Computed values

* ⅔ H + ⅓ Sb on Ge(111) at +0.7% strain: DFT-PBEsol (remark: counted from the hydrogen-terminated face) surface stress increment -0.230 N/m
* H/I-terminated Si(111) (H:I = 2:1, ε = +3%): LDA (remark: counted from the hydrogen-terminated face) surface stress increment 0.137 N/m